Simulation summary

We ran HSE06 on an O vacancy near the interface of orthorhombic Hf0.5Zr0.5O2(100) on amorphous Al2O3 (a-Al2O3 side, 2.3 Å from interface 1, site with 3 Al nearest neighbors) (remark: one site in one model; shallow levels aren't counted; a lower structure may be missing) and found that its stable charge with the Fermi level at the VBM of orthorhombic Hf0.5Zr0.5O2 is 2 e and its stable charge with the Fermi level at the CBM of orthorhombic Hf0.5Zr0.5O2 is 0.00 e. We ran ωB97X-D3(BJ) on the gas-phase ligand exchange MoBr4 + BCl3 → MoBr3Cl + BBrCl2 and found that its transition-state entropy at 298 K and 1 bar (relative to the separated reactants, triplet path, step 2 of 2) is -160.3 J/(mol K) and its zero-point contribution to the transition-state enthalpy (relative to the separated reactants, triplet path, step 2 of 2) is 0.7 kJ/mol. We ran PBEsol on rescaled r²SCAN geometries on a free-standing 1.86 nm thick (100) film of ScAl (Pm-3m) (11 atomic layers, both faces Al-terminated, 300 K, current along [010]) (remark: not checked against measurements) and found that its ballistic conductance per width is 9.26 G₀/nm, its ballistic conductance per cross-sectional area is 0.390 ×10¹⁵ S/m², its ratio to the bulk's ballistic conductance per area is 1.05 and its ratio to the bulk's conductivity (at the same constant relaxation time) is 1.03. We ran optB88-vdW on rev-vdW-DF2 geometries on an ordered monolayer of the phosphonic acid C18H39O3P (R-PO(OH)2 → RPO3H* + ½ H2, R = octadecyl) on pristine (110) facet of W (remark: this kind of calculation missed its lab check) and found that its packing density with the lowest energy per molecule (out of 3.54, 4.04 and 4.72) is 4.72 molecules/nm².